With optB86b-vdW, we obtain for TlGaCl4 in I41/a a calculated density of 3.95 g/cc and a formation energy ΔEcp relative to the most competing phases of 7 meV/atom.

Calculations on Rb4Ti3Si4O16 in R3m with DFT (r2SCAN) yield a calculated density of 3.20 g/cc, a formation energy ΔEcp relative to the most competing phases of 42 meV/atom and a cohesive energy Ec of 5.94 eV per atom.

Calculations on tetragonal Cs₂TiGa₂As₄ in No. 132 with DFT (r2SCAN) yield a calculated density of 4.79 g/cc, a formation energy ΔEcp relative to the most competing phases of 3 meV/atom and a cohesive energy Ec of 3.27 eV per atom.

With DFT-PBE, we obtain for rhombohedral cadmium hafnate (CdHfO₃) in No. 148 a calculated density of 8.30 g/cc, a formation energy ΔEcp relative to the most competing phases of 12 meV/atom and a cohesive energy Ec of 5.77 eV per atom.

Calculations on K2HgSnPo4 in I-42m with r²SCAN+rVV10 yield a calculated density of 7.15 g/cc and a cohesive energy Ec of 2.52 eV per atom.

With DFT-PBE, we obtain for tetragonal Ta₄N₅ in No. 87 a calculated density of 12.95 g/cc, a formation energy ΔEcp relative to the most competing phases of 38 meV/atom, a cohesive energy Ec of 7.63 eV per atom and a total DOS at the Fermi energy of 0.17 per eV per atom.

In the lab, LuCuSe2 (trigonal, P-3) shows a density of 7.35 g/cm³ (X-ray). With DFT (r2SCAN), we obtain for LuCuSe2 in P3m1 a calculated density of 7.41 g/cc, a formation energy ΔEcp relative to the most competing phases of 17 meV/atom and a cohesive energy Ec of 4.67 eV per atom.

In the lab, I (Cmce) shows a cohesive energy of 1.114 eV per atom (atomisation enthalpy from standard state). In the lab, I (orthorhombic, Cmce) shows a density of 4.94 g/cm³ (293 K). With DFT-PBE, we obtain for I in Im-3m a calculated density of 4.64 g/cc, a formation energy ΔEcp relative to the most competing phases of 124 meV/atom, a cohesive energy Ec of 1.20 eV per atom and a total DOS at the Fermi energy of 0.57 per eV per atom.

With r²SCAN+U, we obtain for rhombohedral Ba₂Ce₂Th₃O₁₁ in No. 166 a calculated density of 8.00 g/cc and a formation energy ΔEcp relative to the most competing phases of 26 meV/atom.

Calculations on orthorhombic Hf₃Pt in No. 63 with DFT-PBE yield a calculated density of 14.53 g/cc, a formation energy ΔEcp relative to the most competing phases of 22 meV/atom, a cohesive energy Ec of 6.73 eV per atom and a total DOS at the Fermi energy of 1.19 per eV per atom.

Measurements on WSCl4 (P-1) find a density of 3.76 g/cm³ (single crystal, X-ray density, X-ray diffraction). With DFT-PBE, we obtain for tetragonal tungsten thiotetrachloride (WSCl₄) in No. 79 a calculated density of 2.52 g/cc, a formation energy ΔEcp relative to the most competing phases of 3 meV/atom and a cohesive energy Ec of 3.72 eV per atom.

Calculations on orthorhombic LiIrGe in No. 43 with DFT (r2SCAN) yield a calculated density of 11.64 g/cc, a cohesive energy Ec of 4.59 eV per atom and a total DOS at the Fermi energy of 0.084 per eV per atom.